DFT (PBEsol) predicts that tetragonal Fe4CoPdNi2 (I4mm) has a mean density of states in a window of roughly ±0.2 eV centred on EF of 0.803 states/eV per atom, a spin polarisation in the vicinity of the Fermi level of -48.67 %, a G_VRH of 89.83 GPa, an aggregate Young's modulus Y (VRH) of 235.9 GPa, a C11 of 264.7 GPa and a C12 of 180.1 GPa.

vdW-DF predicts that the (001) surface of tetragonal Mg4YPt2 (P42/mnm) (slab thickness = 8.9 Å) (remark: doubtful) has a mean density of states in a window of roughly ±0.2 eV centred on EF of 0.506 states/eV per atom.

HSE06 hybrid DFT gives the (101) surface of tetragonal MgSc4Al5 (P4/mmm) (slab thickness = 9.3 Å) a mean density of states in a window of roughly ±0.2 eV centred on EF of 0.532 states/eV per atom.

DFT (PBEsol) gives the (10-10) surface of trigonal ditantalum carbide (P-31m) (slab thickness = 7.8 Å) a mean density of states in a window of roughly ±0.2 eV centred on EF of 0.589 states/eV per atom.

HSE12s gives the (100) surface of TaW4Mo4 (I4/mmm) (9.5 Å film) (remark: doubtful) a mean density of states in a window of roughly ±0.2 eV centred on EF of 0.598 states/eV per atom.

DFT (PBEsol) predicts that the (010) surface of orthorhombic MgIn3Sn2 (Cmmm) (slab thickness = 21.4 Å) (remark: doubtful) has a mean density of states in a window of roughly ±0.2 eV centred on EF of 0.423 states/eV per atom.

r2SCAN meta-GGA gives the (110) surface of cubic MgHfCuZn (F-43m) (slab thickness = 9.0 Å) a mean density of states in a window of roughly ±0.2 eV centred on EF of 0.479 states/eV per atom.

r2SCAN meta-GGA gives hexagonal Sc6RuGa2 (P-62m) a mean density of states in a window of roughly ±0.2 eV centred on EF of 0.914 states/eV per atom.

DFT (PBEsol) predicts that the (101) surface of Ba2TmCu3O6 (P4/mmm) (7.3 Å film) has a mean density of states in a window of roughly ±0.2 eV centred on EF of 0.715 states/eV per atom, a spin polarisation in the vicinity of the Fermi level of -80.55 % and a maximum site-projected spin moment of 1.706 Bohr magnetons.

SCAN+rVV10 gives the (110) surface of tetragonal RuIr4 (I4/m) (slab thickness = 12.8 Å) a mean density of states in a window of roughly ±0.2 eV centred on EF of 0.990 states/eV per atom.

HISS gives monoclinic Nb3WMo2 (Cm) a mean density of states in a window of roughly ±0.2 eV centred on EF of 0.535 states/eV per atom.

HSE06 hybrid DFT predicts that the (10-10) surface of hexagonal Y3RhGa3Sn2 (P-62m) (slab thickness = 6.2 Å) (remark: doubtful) has a mean density of states in a window of roughly ±0.2 eV centred on EF of 0.474 states/eV per atom.

r2SCAN meta-GGA predicts that In2Ga2N3As (P3m1) has a mean density of states in a window of roughly ±0.2 eV centred on EF of 0.064 states/eV per atom.

r2SCAN meta-GGA predicts that the (110) surface of tetragonal HfZr2CN2 (I4/mmm) (slab thickness = 11.4 Å) has a mean density of states in a window of roughly ±0.2 eV centred on EF of 0.255 states/eV per atom.

DFT-LDA predicts that the (001) surface of tetragonal Ca4Mg (P-421c) (slab thickness = 15.4 Å) (remark: doubtful) has a mean density of states in a window of roughly ±0.2 eV centred on EF of 1.289 states/eV per atom.

r2SCAN meta-GGA predicts that the (11-20) surface of Mg4PtPdGe2 (P-6m2) (10.9 Å film) (remark: doubtful) has a mean density of states in a window of roughly ±0.2 eV centred on EF of 0.193 states/eV per atom.

DFT-LDA predicts that the (10-10) surface of hexagonal ScCuIn (P-62m) (slab thickness = 6.3 Å) has a mean density of states in a window of roughly ±0.2 eV centred on EF of 0.990 states/eV per atom.

vdW-DF-cx predicts that the (100) surface of Ca2MgNi2 (Immm) (8.3 Å film) has a mean density of states in a window of roughly ±0.2 eV centred on EF of 0.626 states/eV per atom.

optB88-vdW gives the (010) surface of Ba3Ge4 (Immm) (7.5 Å film) a mean density of states in a window of roughly ±0.2 eV centred on EF of 0.616 states/eV per atom.

HSE06 hybrid DFT gives a (100) slab of PdGa3 (~8 Å thick) (remark: doubtful) a mean density of states in a window of roughly ±0.2 eV centred on EF of 0.271 states/eV per atom.

HSE06 hybrid DFT predicts that the (11-20) surface of NbV2C2 (R-3m) (10.5 Å film) has a mean density of states in a window of roughly ±0.2 eV centred on EF of 0.392 states/eV per atom.

r²SCAN+rVV10 gives tetragonal Ni5GaSe2 (I4/mmm) a mean density of states in a window of roughly ±0.2 eV centred on EF of 0.508 states/eV per atom.

DFT (PBEsol) gives tetragonal Y2CoAl (P4/mmm) a mean density of states in a window of roughly ±0.2 eV centred on EF of 0.513 states/eV per atom, a mean carrier speed at the Fermi energy of 3.742 10⁵ m/s, a spin polarisation in the vicinity of the Fermi level of 7.50 % and a maximum site-projected spin moment of 0.873 Bohr magnetons.

DFT (PBEsol) gives a (111) slab of Mn8N (~8 Å thick) (remark: doubtful) a mean density of states in a window of roughly ±0.2 eV centred on EF of 0.932 states/eV per atom, a spin polarisation in the vicinity of the Fermi level of -28.40 % and a maximum site-projected spin moment of 2.815 Bohr magnetons.